First-principles data

* Ga5N2As3 in R3m: BEEF-vdW volume per atom 19 Å³/atom
* monoclinic AlB3N3Sb in Cm, no. 8: r²SCAN ρ 3.728 g cm⁻³, avg. NN distance rNN 1.673 Å, lattice parameter a 16.05 Å, b-axis lattice constant 2.676 Å, length of lattice vector c 4.781 Å, β angle of the conventional unit cell 104.5 degrees
* tetragonal AgNi2Cr in P4/mmm, no. 123: MACE-MPA-0 (machine-learned potential) elastic constant C44 78.99 GPa, VRH Poisson's ratio 0.309, vL (polycrystal) 5.058 km/s, polycrystalline transverse sound velocity 2.657 km/s, Debye temperature derived from elastic moduli 376.4 K
* Sn2GeSi in C2, +2.4% uniaxial strain along [100]: v2-sregTM calculated band gap Eg 0.0 eV
* hexagonal Ta2CB in P-6m2, no. 187: r2SCAN+D3(BJ) ρ0λ within the basal plane 30.40 10⁻¹⁶ Ω m², ρλ product along [001] 9.802 10⁻¹⁶ Ω m²
* α-boron in R-3m, no. 166: r²SCAN lattice parameter a 4.899 Å, length of lattice vector c 12.51 Å, ρ 2.485 g cm⁻³, avg. NN distance rNN 1.720 Å [experiment: a = 4.908, c = 12.567 Å (α-rhombohedral); B (phase not stated): density 2.33 g/cm³ (293 K)]
* O1-nickel dioxide, +0.75% uniaxial strain parallel to [1-100]: LDA volume per atom 9 Å³/atom
* zinc blende indium phosphide, (110) plane strained biaxially by -0.75%: r²SCAN frequency of the lowest Γ-point optical mode (negative values denote imaginary frequencies) 298.2 cm⁻¹, isotropic average of the lattice thermal conductivity tensor at 300 K 76.70 W/(m·K), average κL at 300 K (isotopically pure) 77.54 W/(m·K) [experiment: unstrained InP (zincblende, F-43m): thermal conductivity 70 W/(m K) (298 K)]
* AuCu2Al in Pmmm: r²SCAN density of states within about 0.2 eV of the Fermi energy 0.300 states/eV per atom, average Fermi velocity 9.728 10⁵ m/s, directionally averaged bare plasma frequency 8.046 eV, direction-averaged ρλ 8.425 10⁻¹⁶ Ω m²
* tetragonal MnCrV4 in P4/mmm, no. 123: optB86b-vdW formation energy -0.2 eV/atom
* cubic magnesium gallium selenide (MgGa2Se4) in Fd-3m, no. 227: TASK conduction-band effective mass 0.36 m_e
* monoclinic SnHf2Se5Te in Cm, no. 8: LDA calculated band gap Eg 0.0 eV